Task: estimate the transition-state theory on ωB97M-V//r2SCAN+rVV10 result for the reaction O-H* + BCl3 → O-BCl2* + HCl on amorphous Al2O3 with 7.2 OH per nm² (1.11 nm² cell, gas at 10 Pa) (remark: r2SCAN+rVV10 missed its lab check on sticking probabilities; a lower path may exist; includes a surface proton's move; one patch of a glass that a learned potential made; other bonds change too; the saddle may be that of another motion; the slab has a lower form; with estimated vibrations).
Answer: kB T² d ln k/dT for the reaction from the adsorbed state at 250 °C 0.66 eV and log10 of the forward rate constant from the adsorbed state (s⁻¹) at 250 °C 7.1

Q: What does transition-state theory on optB88-vdW//r2SCAN+rVV10 give for the reaction O-H* + Ru(EtCp)(dmpd) → O-Ru(EtCp)* + Hdmpd (Ru(EtCp)(dmpd) = (2,4-dimethylpentadienyl)(ethylcyclopentadienyl)ruthenium) on Cu2O(100) with 5.6 bridging OH/nm² (model of native copper oxide) (at a gas pressure of 10 Pa, in a 1.43 nm² simulation cell) (remark: r2SCAN+rVV10 missed its lab check on sticking probabilities; crowded by its periodic images; the saddle may be that of another motion)?
A: The kB T² d ln k/dT for the reaction from the adsorbed state at 250 °C is 1.18 eV and the log10 of the forward rate constant from the adsorbed state (s⁻¹) at 250 °C is 0.7.

Task: estimate the transition-state theory on optB88-vdW//r2SCAN+rVV10 result for the reaction Ru(acac)2(CO)2 → Ru(acac)(CO)2* + acac* (with further changes of bonds; Ru(acac)2(CO)2 = bis(acetylacetonato)dicarbonylruthenium) on bare C54-TiSi2(001) (1.57 nm² cell, gas at 10 Pa) (remark: r2SCAN+rVV10 missed its lab check on sticking probabilities; a higher saddle may lie on the way; a lower, reacted state exists; crowded by its periodic images; includes a rearrangement of the surface; its electronic state is in doubt; other bonds change too; the adsorbed molecule has a nearly broken bond; the slab has a lower form).
Answer: kB T² d ln k/dT for the reaction from the adsorbed state at 250 °C 1.13 eV, log10 of the forward rate constant from the adsorbed state (s⁻¹) at 250 °C 4.0 and log10 of the forward turnover frequency in s⁻¹ at 250 °C, neglecting the reverse reaction 3.8

Task: estimate the transition-state theory on r2SCAN+rVV10 result for the reaction O-H* + Hf(OtBu)4 → O-Hf(OtBu)3* + tBuOH (Hf(OtBu)4 = tetrakis(tert-butoxo)hafnium) at a full inhibitor layer of bis(dimethylamino)dimethylsilane (bound by SiMe2(NMe2)2 + H* → SiC4H12N* + C2H7N; 1.7 per nm²) on a-HfO2 slab with 6.7 surface OH per nm² (at a gas pressure of 10 Pa, in a 1.19 nm² simulation cell) (remark: not checked against measurements; a higher saddle may lie on the way; a surface atom is drawn up, over an unknown barrier; an unconfirmed saddle; crowded by its periodic images; one patch of a glass that a learned potential made; with estimated vibrations).
Answer: kB T² d ln k/dT for the reaction from the adsorbed state at 250 °C 1.75 eV, log10 of the prefactor of the reaction from the adsorbed state in s⁻¹ at 250 °C 12.7 and log10 of the forward rate constant from the adsorbed state (s⁻¹) at 250 °C -4.1

Q: What does transition-state theory on HSE06-D3(BJ)//r2SCAN+rVV10 give for the reaction Si-H* + HfCpCl3 → Si-Cl* + HfH(C5H5)Cl2 (HfCpCl3 = trichloro(cyclopentadienyl)hafnium) on Si(100)-(2×1), with one H on each dimer atom (1.18 nm² cell, gas at 10 Pa) (remark: r2SCAN+rVV10 missed its lab check on sticking probabilities)?
A: The kB T² d ln k/dT for the reaction from the adsorbed state at 250 °C is 1.11 eV, the log10 of the forward rate constant from the adsorbed state (s⁻¹) at 250 °C is 1.2, the log10 of the backward rate constant (s⁻¹) at 250 °C is 9.3 and the log10 of the reactive sticking coefficient at 250 °C is -10.9.

Q: What does transition-state theory on rev-vdW-DF2//r2SCAN+rVV10 give for the reaction C2H3O2* + H2O → AcOH + OH* at a full inhibitor layer of acetic acid (bound by AcOH + OH* → C2H3O2* + H2O; 3.4 per nm²) on amorphous WO3 with an OH density of 4.1 nm⁻², as a model of native W oxide (at a gas pressure of 10 Pa, in a 1.46 nm² simulation cell) (remark: r2SCAN+rVV10 missed its lab check on layers' densities and losses; a higher saddle may lie on the way; one patch of a glass that a learned potential made; other bonds change too)?
A: The kB T² d ln k/dT for the reaction from the adsorbed state at 250 °C is 1.73 eV, the log10 of the forward rate constant from the adsorbed state (s⁻¹) at 250 °C is -3.9 and the log10 of the backward rate constant (s⁻¹) at 250 °C is -5.6.

Q: What does transition-state theory on rev-vdW-DF2//r2SCAN+rVV10 give for the reaction O-H* + Mo(PhEt)2 → O-Mo(PhEt)(PhEt·H)* (Mo(PhEt)2 = bis(ethylbenzene)molybdenum) on amorphous SiO2 with 4.1 OH per nm² (1.45 nm² cell, gas at 10 Pa) (remark: this method missed its lab check on sticking probabilities; a lower path may exist; an approximate top, which may be no true saddle; one patch of a glass that a learned potential made; the slab has a lower form)?
A: The kB T² d ln k/dT for the reaction from the adsorbed state at 250 °C is 1.00 eV, the log10 of the forward rate constant from the adsorbed state (s⁻¹) at 250 °C is 3.1, the log10 of the backward rate constant (s⁻¹) at 250 °C is 4.5 and the log10 of the forward turnover frequency in s⁻¹ at 250 °C, neglecting the reverse reaction is -2.3.

Q: What does transition-state theory on HSE06-D3(BJ)//r2SCAN+rVV10 give for the reaction SiH3Me → SiH2Me* + H* (opening one of the surface's Si-Ge bonds; SiH3Me = methylsilane) on Si0.5Ge0.5(100)(2×1) at 1 ML H coverage (one H on each dimer atom) (at a gas pressure of 10 Pa, in a 1.22 nm² simulation cell) (remark: r2SCAN+rVV10 missed its lab check on sticking probabilities; one random arrangement of the alloy; with estimated vibrations)?
A: The kB T² d ln k/dT for the reaction from the adsorbed state at 250 °C is 2.00 eV, the log10 of the forward rate constant from the adsorbed state (s⁻¹) at 250 °C is -6.4, the log10 of the backward rate constant (s⁻¹) at 250 °C is -6.9 and the log10 of the reactive sticking coefficient at 250 °C is -18.7.